First-principles data

[r2SCAN meta-GGA] C-type yttria, defect pair of a germanium-on-yttrium substitution and a germanium-on-yttrium substitution, charge -2, on the Y site with 6 O at 2.25 to 2.33 Å and the Y site with 6 O at 2.28 Å, atom: O with 1 Ge at 1.86 Å and 2 Y at 2.18 to 2.44 Å, 1.9 Å from the defect: ground-state q_Bader(O) = -1.40 e, defect-induced change in the Bader charge on oxygen = 0.07 e
[RPBE//rev-vdW-DF2] CH2NN* → CH2* + N2* on Pt(111): barrier height from the adsorbed reactant to the transition state = 0.40 eV
[r2SCAN meta-GGA] amorphous oxide with a metal composition of In:Ga:Zn = 1:1:2, O atom (bonded to 1 In, 1 Ga and 2 Zn; 2.50 Å from the defect) at interstitial H (charge -1; as H on metal; nearest metals Ga at 1.7 Å, Zn at 2.2 Å, In at 2.2 Å, Zn at 2.8 Å and In at 3.1 Å) (remark: not checked against measurements; a learned potential made the glass; usually not the lowest form at this charge; without the cell's charged background, about 0.2 eV higher per unit of positive charge; with the core hole its sign may differ): initial-state O 1s core-level shift (CLS) from the mean O binding energy in the defect-free film = 0.08 eV, O 1s binding energy shift in the initial-state approximation, relative to the same atom without the defect = -0.36 eV
[HSE06 hybrid DFT] HfZrO4 (Pc), Ga on Hf's site next to Ta on Hf's site, polar orthorhombic phase, Hf and Zr in alternate (001) planes, charge -1, spin 1/2, about C1 symmetry: total spin population on the Ga atoms = 0.00 electrons, total spin population on the Hf atoms = 0.01 electrons, total spin population on the O atoms = 0.22 electrons, total spin population on the Ta atoms = 0.70 electrons, total spin population on the Zr atoms = 0.07 electrons
[r2SCAN+rVV10//rev-vdW-DF2] reaction Ir(EtCp)(chd)* → Ir(cyclo[C(CHCH3)CHCHCHCH])(chd)* + H* on Ir(211) precovered with 7.7 O per nm², 1.82 nm² cell, chd: 1,3-cyclohexadiene (remark: the same calculation in rev-vdW-DF2 missed its lab check on clean surfaces' barriers; an adsorbate's ring lies on the surface, and has nearly left its metal; DFT didn't follow the whole path): barrier height from the adsorbed reactant to the transition state = 1.05 eV
[PBEsol on HSE06 geometries] A-lanthana, defect pair of an aluminum-on-lanthanum substitution and the oxygen self-interstitial, charge +1, spin 1/2, about C1 symmetry, nucleus: Al with 4 O at 1.80 to 1.84 Å, part of the defect, 2.33 Å from the atom with the most spin: quadrupole coupling constant CQ(²⁷Al) = 8.14 MHz, net unpaired spin inside the atomic Voronoi polyhedron = -0.004 electrons
[G0W0@ωB97X-D3(BJ)//ωB97X-D3(BJ)] gaseous GeCl3(NH2), name: aminotrichlorogermane: ionization energy of occupied level 7, counted from the highest, degenerate levels grouped = 15.1 eV, ionization energy of occupied level 8, counted from the highest, degenerate levels grouped = 17.7 eV, ionization energy of occupied level 9, counted from the highest, degenerate levels grouped = 18.6 eV
[ωB97M-V/C-PCM//B3LYP-D4] cluster-model (Si10, H-capped, (100)-like) edge SiHF-Si bond under oxidation by H2O2 with F⁻ in aqueous solution, 3 additional explicit water molecules, 1 M preassociated etchant, stepwise oxidation (remark: this method missed its lab check; the change with temperature is unreliable; B3LYP-D4 and ωB97M-V disagree, so the saddle may be misplaced): log10 of the per-bond transition state theory rate in s⁻¹ at 80 °C with 1 M preformed etchant complex = 2.8
[r2SCAN meta-GGA] amorphous In-Ga oxide (In:Ga = 1:1), In atom (bonded to 6 O at 2.08 to 2.38 Å), defect-free, quenched sample 8 (remark: such values missed their lab check, which had only other elements; a learned potential made the glass): QCC C_Q for In-115 = 283 MHz, electric field gradient asymmetry parameter = 0.43
[r2SCAN+rVV10] initially bare α-quartz SiO2(0001), closed by siloxane bridges, after replacing 2.8 O per nm² by S, reaction O(surface) + H2S(g) → S(surface) + H2O(g), 1.44 nm^2 surface supercell (remark: not checked against measurements): avg. reaction energy, zero to current coverage = 1.46 eV, average ΔE of reaction over the coverage range from 1.4 per nm² to the present coverage = 1.27 eV
[r2SCAN meta-GGA] Ti-doped rutile GeO2 (P42/mnm) with 6.25% of the Ge sites substituted (2.2×10²¹ cm⁻³), periodically doped with neutral impurities, r2SCAN cell parameters from before doping, excluding SOC (remark: not checked against measurements): computed mean energy of the Ti d level in the gap (above the valence band edge) = 2.71 eV, computed bottom of the Ti d level in the gap (above the valence band edge) = 2.63 eV, computed top of the Ti d level in the gap (above the valence band edge) = 2.77 eV, filling of the Ti d level in the gap = 0.0 %, share on Ti of the Ti d level in the gap = 85 %
[HSE06 on r2SCAN geometries] amorphous InGaZnO4 quenched at 3 K/ps, O atom (bonded to 2 In and 2 Ga; to 2 In and 1 Ga without the defect; 2.59 Å from the defect) at interstitial H (charge -1; as H on metal; nearest metals Ga at 1.8 Å, In at 1.9 Å, Ga at 2.6 Å, In at 2.8 Å and Zn at 3.5 Å) (remark: such values missed their lab check; a learned potential made the glass; usually not the lowest form at this charge; includes a lasting rearrangement of the glass): ¹⁷O quadrupole coupling constant (C_Q) = -2.49 MHz
[harmonic transition-state theory on optB88-vdW//rev-vdW-DF2] the reaction SiH4* → SiH3* + H* on Ru(10-15) precovered with 1.8 acac per nm², 1.69 nm² cell, acac: acetylacetonate (remark: the same calculation in rev-vdW-DF2 missed its lab check on clean surfaces' barriers): log10(k_rev/s⁻¹) at 300 °C, per site at unit coverages = 11.1, log10(sr) at 300 °C, with sr the reactive sticking coefficient without blocking by the layer = 0.0
[HSE06 hybrid DFT] corundum (aluminum oxide), defect pair of a lanthanum-on-aluminum substitution and an oxygen vacancy, overall spin moment 0 μB when the defect charge is 0, 1 μB when it is -1 (remark: such values missed their lab check): luminescence band width at 0 K for capture of a hole by the defect with charge -1 = 0.64 eV
[r2SCAN+rVV10] amorphous HfAl2O5, one H2 molecule, at one cell's lowest site, centred 2.3 Å from the nearest atom of the undisturbed glass, closest contact H to O 2.27 Å, at rest (remark: a learned potential made the glass; for the intact gas, which may also react with the glass): highest harmonic normal-mode frequency of the gas species with the glass network fixed = 4100 cm⁻¹, 2nd highest harmonic frequency of the guest (host atoms fixed) = 970 cm⁻¹, 3rd highest harmonic frequency from the guest-only partial Hessian = 730 cm⁻¹, harmonic vibrational frequency of the guest's 4th highest mode with the glass atoms frozen = 610 cm⁻¹, harmonic vibrational frequency of the guest's 5th highest mode with the glass atoms frozen = 510 cm⁻¹, harmonic vibrational frequency of the guest's 6th highest mode with the glass atoms frozen = 420 cm⁻¹
[r2SCAN meta-GGA] In2O3 in the amorphous state, 12 non-hydroxyl O atoms (those within 4 Å of the defect) at interstitial H (charge -1; as a hydroxyl; nearest metals In at 2.5 Å, In at 2.6 Å, In at 2.7 Å, In at 2.8 Å and In at 2.9 Å) (remark: not checked against measurements; a learned potential made the glass; it may ionize in a larger cell; metals trap two of the electrons, and in HSE06 such forms are almost never as stable as charge +1; includes a lasting rearrangement of the glass; without the cell's charged background, about 0.2 eV higher per unit of positive charge): average O 1s XPS binding-energy shift (initial-state approximation, referenced to the same atoms without the defect) = 0.10 eV
[PBEsol ΔSCF on r2SCAN+rVV10 geometries] O(2×1)/Mo(110) with threefold-hollow adsorption at θ_O = 0.5, Co atom (in C12H10Co2O6; bonded to 6 C and Co) of reacted dicobalt hexacarbonyl tert-butylacetylene (rearranged), adsorption density 0.55 nm⁻² (remark: not checked against measurements; other products may be lower; less sure for a transition metal in a compound): core-level Co 2p3/2 binding-energy shift (relative to Co bonded to 5 C and Co in gaseous CCTBA, after adding the adsorbate-free surface's work function) = -1.17 eV
[rev-vdW-DF2] elementary reaction WOF4* → WF4* + O* on Si-terminated WSi2(112) (tetragonal phase) at a preadsorbed Si coverage of 14.5 nm⁻², cell cross-section 1.24 nm^2 (remark: this method missed its lab check on clean surfaces' barriers; an adsorbed state may be short-lived; the search may have missed a lower arrangement of the layer; only an estimate, as no saddle converged): barrier height from the adsorbed reactant to the transition state = 0.46 eV
[HSE06 hybrid DFT] baddeleyite-type hafnia, bismuth-on-hafnium substitution, charge 0, spin 1/2, about C1 symmetry, nucleus: O with 2 Hf at 2.03 to 2.11 Å and 1 Bi at 2.13 Å, 2.13 Å from the atom with the most spin (remark: this charge is never the stable one): a_iso(¹⁷O) = -48.1 MHz, axial component of the ¹⁷O hyperfine tensor, (A∥ − A_iso)/2 = -18.5 MHz, nuclear quadrupole coupling constant of ¹⁷O = -4.06 MHz, asymmetry parameter η = 0.39, net unpaired spin inside the atomic Voronoi polyhedron = 0.108 electrons, integrated s spin density inside the atomic PAW sphere = 0.006 electrons
[HSE06 on r2SCAN geometries] amorphous In-Ga-Zn oxide (In:Ga:Zn = 2:1:3), O atom (bonded to 3 In and 1 Zn at 2.02 to 2.39 Å), defect-free, quenched sample 5 (remark: such values missed their lab check; a learned potential made the glass): ¹⁷O quadrupole coupling constant (C_Q) = 3.15 MHz
[r2SCAN on HSE06 geometries] monoclinic zirconium dioxide (P2_1/c, monoclinic), lead-on-zirconium substitution, charge -1, spin 1/2, about C1 symmetry, nucleus: Zr with 7 O at 2.00 to 2.28 Å, 3.95 Å from the atom with the most spin (remark: this charge is never the stable one): e²qQ/h (⁹¹Zr) = -27.4 MHz, net unpaired spin inside the atomic Voronoi polyhedron = 0.010 electrons
[B2GP-PLYP-D3(BJ)//ωB97X-D3(BJ)] gas-phase dissociative ionization e⁻ + RhCp(vtms)(CO) → Rh(vtms)(CO) + Cp⁺ + 2 e⁻, vtms: vinyltrimethylsilane (remark: not checked against measurements): 0 K thermochemical threshold energy = 12.08 eV
[HSE06 at r2SCAN's lattice] zinc-blende SiGe, defect pair of a boron-on-germanium substitution and oxygen in an interstitial position, an ordered alloy, charge -1, Cs symmetry, local vibrational mode: the 2nd highest of 11: harmonic vibrational frequency (64-site supercell, single k-point) = 780 cm⁻¹
[DD-PBE0] H_i defect in amorphous In-Ga-Sn oxide, cation ratio In:Ga:Sn = 4:1:1 (remark: a learned potential made the glass; not checked against measurements): SD over sites of the (+1/-1) CTL (hydridic H only at q = -1) = 0.26 eV